First-principles data

Formula; Method; Remark; Shortest adsorbate-to-substrate Cl–Mo bond distance [angstrom]; Shortest adsorbate-to-substrate B–Mo bond distance [angstrom]; Shortest adsorbate-to-substrate H–Mo bond distance [angstrom]; Longest Cl–B bond in the adsorbed species [angstrom]; r(B–H) within the adsorbate [angstrom]
BHCl₂ on Mo(321); rev-vdW-DF2; some starts fell apart, so it may be short-lived; 2.51; 2.33; 2.00; 1.98; 1.27